DFT results

Compound & Space group & System & Functional & Remark & Result \\
\hline
LaYAl2 & Fm-3m, #225 & neutral Y on the La site (Y(La)), 32 atoms per supercell & HSE06 & - & density of states within about 0.4 eV of the Fermi level 0.328 states/eV per atom \\
(101) SrRuZnP surface & P4/nmm, #129 & 11.1 Å slab & HSEsol+SOC & doubtful: it includes the strain energy of another functional's geometry & surface energy 0.89 J/m² \\
NaLiSiH6 & P312, #149 & neutral Na on the Li site (Na(Li)), 72 atoms per supercell & r²SCAN & - & mean outward shift of the defect site's first shell of neighbours 0.170 Å; largest shift of a host atom 0.190 Å \\
(100) VMn2Al5 surface & I4/mmm, #139 & 7.6 Å slab & PBEsol & - & mean distance to the nearest neighbour 2.560 Å; distance between the film's outermost nuclei 5.922 Å; shortest distance between two atoms 2.492 Å \\
Ta4AlSi & P4/mcc & neutral B interstitial, 24-atom cell & r2SCAN-L & - & density of states within about 0.4 eV of the Fermi level 0.548 states/eV per atom \\
Fr2GeP2 & Ibam, #72 & - & HSE06 & - & lattice constant a 7.764 Å; lattice constant b 14.63 Å; lattice constant c 6.423 Å \\
Sn3AsTe2 & I4/mmm & - & HSE06 & - & computed band gap 0.00 eV \\
Ag2InNiF8 & P2/m, #10 & neutral In on the Ag site (In(Ag)), 24-atom supercell, referenced to the pure elements & r2SCAN+rVV10 & doubtful: it includes the strain energy of another functional's geometry & formation energy -4.62 eV \\
Ge2TiSiO8 & Pmmm, #47 & - & LAK & - & hole mass (harmonic mean over directions) 1.567 m_e \\
β-CaB4O7 & - & Sb substituting for Ca (Sb(Ca)), substituted fraction x = 1/4 & AK13 & - & net spin moment of the cell 1 μB; largest spin moment on one atom 0.472 μB \\
Zr3VTe8 & R-3m, #166 & freestanding sheet, 2 monolayers & r²SCAN & - & work function 5.28 eV \\
Zr2PdNi3Al2 & P3m1, #156 & Ga substituting for Al (Ga(Al)) (next to 3 Ni and 3 Pd), substituted fraction x = 1/8 & PBEsol & - & density of states within about 0.4 eV of the Fermi level 0.616 states/eV per atom \\